r2SCAN gives Zr$_{3}$GaO (space group Cmcm) a square root of the per-axis mean-square displacement (MSD) of Zr at 298 K of 0.065 Å, a square root of the per-axis mean-square displacement (MSD) of Ga at 298 K of 0.073 Å and a square root of the per-axis mean-square displacement (MSD) of O at 298 K of 0.073 Å.
r2SCAN predicts that K$_{4}$IrO$_{4}$ (space group C2/m) has a square root of the per-axis mean-square displacement (MSD) of K at 298 K of 0.131 Å, a square root of the per-axis mean-square displacement (MSD) of Ir at 298 K of 0.091 Å and a square root of the per-axis mean-square displacement (MSD) of O at 298 K of 0.132 Å.
r²SCAN+U predicts that NiAlCrO$_{4}$ (space group P4$_{1}$22) has a square root of the per-axis mean-square displacement (MSD) of Ni at 298 K of 0.060 Å, a square root of the per-axis mean-square displacement (MSD) of Al at 298 K of 0.057 Å, a square root of the per-axis mean-square displacement (MSD) of Cr at 298 K of 0.053 Å and a square root of the per-axis mean-square displacement (MSD) of O at 298 K of 0.064 Å.
r2SCAN predicts that Pb(OH)Br (space group Pnma) has a square root of the per-axis mean-square displacement (MSD) of Pb at 298 K of 0.146 Å, a square root of the per-axis mean-square displacement (MSD) of O at 298 K of 0.133 Å, a square root of the per-axis mean-square displacement (MSD) of H at 298 K of 0.223 Å and a square root of the per-axis mean-square displacement (MSD) of Br at 298 K of 0.148 Å.
r2SCAN predicts that Ti8ON7 (space group Fm-3m) has a square root of the per-axis mean-square displacement (MSD) of Ti at 298 K of 0.056 Å, a square root of the per-axis mean-square displacement (MSD) of O at 298 K of 0.064 Å and a square root of the per-axis mean-square displacement (MSD) of N at 298 K of 0.057 Å.
r2SCAN predicts that La$_{3}$WO$_{6}$Cl$_{3}$ (space group P6$_{3}$/m) has a square root of the per-axis mean-square displacement (MSD) of La at 298 K of 0.074 Å, a square root of the per-axis mean-square displacement (MSD) of W at 298 K of 0.059 Å, a square root of the per-axis mean-square displacement (MSD) of O at 298 K of 0.082 Å and a square root of the per-axis mean-square displacement (MSD) of Cl at 298 K of 0.096 Å.
r2SCAN gives Ba$_{2}$Cu$_{3}$O$_{5}$ (space group Cmmm) a square root of the per-axis mean-square displacement (MSD) of Ba at 298 K of 0.081 Å, a square root of the per-axis mean-square displacement (MSD) of Cu at 298 K of 0.077 Å and a square root of the per-axis mean-square displacement (MSD) of O at 298 K of 0.095 Å.
r²SCAN+rVV10 predicts that ErAgTe2 (space group P-421m) has a square root of the per-axis mean-square displacement (MSD) of Ag at 298 K of 0.157 Å, a square root of the per-axis mean-square displacement (MSD) of Er at 298 K of 0.105 Å and a square root of the per-axis mean-square displacement (MSD) of Te at 298 K of 0.107 Å.